DFT results

SiCH3* + H* → CH4* + Si* on tetragonal MoSi2 (112), Si-terminated surface by r²SCAN+rVV10//rev-vdW-DF2 (remark: the same calculation in rev-vdW-DF2 missed its lab check; the surface itself rearranges) -> transition-state energy relative to the separately adsorbed reactants 2.44 eV
Cu [Fm-3m], step along [011] on the (100) surface, unreconstructed, one layer high, from the vicinal (3 -1 1) surface with terraces 3.8 Å wide, for the Cu atom with 10 neighbours within 3.03 Å by DFT-PBEsol -> outward relaxation perpendicular to the vicinal surface relative to the bulk-terminated position 0.04 Å, average change from bulk in the lengths of bonds to neighboring atoms -0.3 %, mean energy of the filled d states (EF set to zero) -2.68 eV
IrO(CH2CHCHCH2)* → IrO* + CH2CHCHCH2* on Ir(111) by harmonic transition-state theory on optB88-vdW//rev-vdW-DF2 (remark: the same calculation in rev-vdW-DF2 missed its lab check on barriers) -> 200 °C forward rate constant, log10(k/s⁻¹) 7.1, 300 °C forward rate constant, log10(k/s⁻¹) 8.1, 400 °C forward rate constant, log10(k/s⁻¹) 8.8, log10 of the reverse rate constant in s⁻¹ at 300 °C, per site at unit coverages 3.2
amorphous oxide with a metal composition of In:Ga:Zn = 1:3:2, Ga atom (neighbours O at 1.78, 1.84, 1.84 and 1.95 Å; nearest metal Zn at 2.95 Å; 4.88 Å from the defect) at an O vacancy (charge +1; the missing O was bonded to 1 In and 2 Ga; nearest metals Ga at 1.8 Å, Ga at 1.9 Å, In at 2.7 Å, Zn at 3.4 Å and In at 3.5 Å) by LAK on r²SCAN geometries (remark: not checked against measurements; a learned potential made the glass; the isotropic part lacks core polarization; this form is never the stable one in HSE06) -> isotropic hyperfine coupling a_iso of gallium-69 22.4 MHz, smallest-magnitude principal component of the ⁶⁹Ga HFC tensor 19.0 MHz, gallium-69 principal hyperfine parameter A of intermediate magnitude 19.6 MHz, principal ⁶⁹Ga hyperfine coupling constant of largest magnitude 28.4 MHz